With GGA-PBEsol, we obtain for Te (P3_121) ([0001], [1-100] shear strain component = +4.5%) (remark: doubtful: it relaxed to a cell whose proportions differ from the given one's by over 8%) a total energy per atom referenced to zero strain of 9.940 meV/atom and a shear stress σs of 2.271 GPa. With vdW-DF, we obtain for AlNaO2 (I-42d) a calculated band gap of 4.13 eV. With MACE-MPA-0 (machine-learned potential), we obtain for TiWZr2Si4 (Pm) (remark: without LO-TO splitting) a highest phonon wavenumber at q = 0 (without LO–TO splitting) of 381 cm⁻¹. With optPBE-vdW, we obtain for Ta2P3 (P-6m2) (lattice parameters set to Mo2P3 values) an average DOS within approximately ±0.2 eV of the Fermi level of 0.616 states/eV per atom. Calculations on InPt4Cd3 (I4/mmm) with BEEF-vdW yield a cell volume per atom of 18.1 Å³/atom. Calculations on Cu4CaP2 (R-3m) (lattice parameters set to CaCu4As2 values) with MACE-MPA-0 (machine-learned potential) (remark: without LO-TO splitting) yield a highest phonon wavenumber at q = 0 (without LO–TO splitting) of 252 cm⁻¹. Calculations on Al4TeSeS2 (R3m) (under an applied pressure of 4 GPa) with rVV10 yield a cell volume per atom of 23.2 Å³/atom. With HSE, we obtain for SrRh2B2N (I4/mmm) (at 5 GPa) a min. optical phonon freq. at Γ (imag. as negative) of 132.1 cm⁻¹. With r²SCAN+rVV10, we obtain for Pb3V2NbMg6 (C2/m) a total magnetic moment per atom of 0.31 Bohr magnetons per atom. Calculations on CsNaZrF6 (P312) with GGA-PBEsol yield a cell volume per atom of 20.8 Å³/atom. Calculations on AlIn2P2As (P3m1) ((0001)-plane biaxial strain: -4.5%) with HSE yield a calculated band gap of 1.73 eV. With HSE, we obtain for K3Cs2ClI4 (Immm) a K–neighbour distance averaged over the 6 closest atoms of 3.632 angstrom.